DFT results

HSE06 hybrid DFT run on sodium yttrium carbonate (Pmc2₁) (remark: the crystal is unstable) finished: energy to give off CO2 = 0.47 eV per molecule